Calculated properties

r2SCAN+rVV10 gives Fm-3m Cu(111) on 4H SiC(10-10) a shortest distance across of 2.06 Å and an interface dipole of -0.273 eV.